{"compound": "amorphous In-Ga-Zn oxide (In:Ga:Zn = 4:1:1)", "system": "O atom (of a hydroxyl; neighbours Ga at 2.00 Å (which has 6 O), In at 2.18 Å (6 O), In at 2.51 Å (6 O); H at 0.993 Å; 0.99 Å from the defect) at interstitial H (charge +1; as a hydroxyl; nearest metals Ga at 2.4 Å, In at 2.6 Å, In at 2.6 Å, In at 2.9 Å and Ga at 3.2 Å)", "method": "LAK ΔSCF on r²SCAN geometries", "remark": "a learned potential made the glass; without the cell's charged background, about 0.2 eV higher per unit of positive charge", "O 1s binding energy relative to the average for oxygen in the defect-free film [eV]": 1.55}
{"compound": "beta-Si3N4", "space_group": "P63/m", "system": "Sb on N's site, charge +1, spin 1/2, on the N site with 3 Si at a mean 1.74 Å, about Cs symmetry, nucleus: Si with 4 N at 1.72 to 1.74 Å, 4.17 Å from the atom with the most spin, mean of 2 alike", "method": "r²SCAN on HSE06 geometries", "remark": "this charge is never the stable one; the isotropic part lacks core polarization", "²⁹Si isotropic hf coupling (A_xx + A_yy + A_zz)/3 [MHz]": -10.6, "b(²⁹Si) (A∥ = a + 2b) [MHz]": -1.06}
{"compound": "Si(001)-(2×1) with SB steps lacking rebonded edge atoms and H passivation away from the reaction site", "system": "reaction SiH3CH3(g) → SiH2CH3* + H* (dissociative adsorption) at two neighbouring atoms of a step's edge (bare Si and bare Si), 4.73 nm² cell", "method": "transition-state theory on HSE06-D3(BJ)//r²SCAN+rVV10", "remark": "r2SCAN+rVV10 missed its lab check on barriers; a spin crossing wasn't calculated", "log k (base 10, s⁻¹) referenced to the adsorbed state, T = 800 °C": 11.6, "log k (base 10, s⁻¹) referenced to the adsorbed state, T = 1000 °C": 11.7}
{"compound": "gas-phase dissociation AlMe2Cl → AlMeCl + CH3", "method": "ωB97M-V//ωB97X-D3(BJ)", "remark": "not checked against measurements", "BDE(0 K) [eV]": 3.63}
{"compound": "fluorinated α-Al2O3(0001) with 15.3 F/nm²", "system": "ligand transfer F* + TiCl4 → Cl* + TiFCl3, which hands Cl to a top Al atom (originally bonded to 3 O and 3 F), 1.37 nm² cell", "method": "r²SCAN+rVV10", "ΔE_ZPE for the barrier measured from the adsorbed state [eV]": -0.02, "zero-point contribution to the energy of the transition state above the separated reactants [eV]": -0.02, "change in zero-point energy on adsorption, before reaction [eV]": 0}
{"compound": "PH adsorbed on Al/Rh-terminated RhAl(110)", "method": "r²SCAN+rVV10//rev-vdW-DF2", "remark": "the same calculation in rev-vdW-DF2 missed its lab check", "ΔE_form (ref. PH3(g) and H2(g)) [eV]": -1.26}
{"compound": "a free-standing (100) film of 6 cation layers cut from antipolar orthorhombic (Pbca) Hf0.5Zr0.5O2", "system": "indexed on a 10.0 × 5.2 × 5.1 Å cell, Hf and Zr in alternate planes, with 1 × (O replaced by NH) on each face per 27 Å² cell", "method": "one-shot HSE06 on r²SCAN+rVV10 orbitals and geometries", "remark": "not checked against measurements", "surface energy (mean of both faces, relative to the crystal and free NH3 and H2O at 0 K) [J/m^2]": 2.52, "energy with respect to the bulk monoclinic (P21/c) phase and isolated NH3 and H2O molecules at 0 K [meV per cation]": 748.9, "ΔE_bulk of the parent phase relative to the m-phase (P21/c) [meV per cation]": 54.8, "ΔE per O → NH substitution vs. the bare slab (NH3 in, H2O out, negative if favorable) [eV]": 1.105}
{"compound": "gas-phase ion-pair formation e⁻ + BMe2(OSiMe3) → BMe2⁺ + OSiMe3⁻ + e⁻", "method": "B2GP-PLYP-D3(BJ)//ωB97X-D3(BJ)", "remark": "not checked against measurements", "E_th (thermochemical, 0 K) [eV]": 9.47}
{"compound": "single W atom on freestanding InSe monolayer with one Se vacancy in the top Se layer", "system": "where it lands from above", "method": "r²SCAN+rVV10", "remark": "this method missed its lab check", "signed height from the midplane of the layer, positive above [Å]": 2.62}
{"compound": "V_O defect in amorphous In-Zn oxide, In/Zn = 5/1", "system": "mean over 8 sites with 3 In around the O site", "method": "HSE06 hybrid DFT", "remark": "a learned potential made the glass; not checked against measurements; the RPA puts such levels lower in energy; leaves out sites that trap nothing; some of its traps are shallow in r2SCAN, and may ionise in a larger cell", "(2+/0) transition level below the conduction band [eV]": -0.32}
{"compound": "Al single atom + V_S(top) + V_S(bottom), same column, in free-standing 1H-MoS2 monolayer", "method": "rev-vdW-DF2 on r²SCAN+rVV10 geometries", "remark": "not checked against measurements; assumes that the spin changes freely", "penetration barrier through the sheet from the landing site [eV]": 2.39}
{"compound": "adsorbed MoCl5 on bare Ir(111)", "system": "coverage 0.98 per nm², intact", "method": "rev-vdW-DF2", "remark": "the same calculation in r2SCAN+rVV10 missed its lab check", "E_ads (negative for stable adsorption) [eV]": -3.60}